First-principles data

Within PBEsol, Fe₂Al (space group P-3m1) is found to have an enthalpy of formation of -0.24 eV per atom.
Within r2SCAN, the (101) surface plane of Fe₂CoB₂ (space group P4/mbm) (6.3 Å thick layer) is found to have a net spin moment of 1.30 μB per atom.
As measured, V (bcc, Im-3m) has a mean surface energy of 2.5 J/m². Within r2SCAN, the (111) surface plane of bcc vanadium metal (3.4 Å thick layer) is found to have a γ_surf of 2.71 J/m².
Experimentally, ScRh3C (Pm-3m) has a = 4.017 Å (filled Cu3Au type, slightly carbon-deficient ScRh3C1-x, in equilibrium with Rh and C). Within r2SCAN, ScRh3C (space group Pm-3m) is found to have a length of lattice vector a of 4.069 angstrom.